According to HISS, a Ge dangling bond (backed by three Ge) near the interface of SiO2 on Ge(001) (0.7 Å into the Ge from interface 1, total charge 0, reaction: Ge• + HCl → Ge-Cl + H) (remark: one path at one site in one model; the released atom ends up bonded, not free; an end point may not be fully relaxed; not checked against measurements) has a ΔE_FS vs. DB⁰ + HCl(g) of 0.73 eV.
At the RPBE level, a Ge dangling bond bonded to two Si atoms and one Ge atom near the interface between SiO2 and fully relaxed Si0.75Ge0.25(001) (0.9 Å into the Si0.75Ge0.25 from interface 1, total charge 0, reaction: Ge• + HCl → Ge-Cl + H) (remark: one path at one site in one model; the released atom ends up bonded, not free; an end point may not be fully relaxed; the path dips below its end; the products have a lower arrangement; not checked against measurements) shows a ΔE_FS vs. DB⁰ + HCl(g) of 1.45 eV.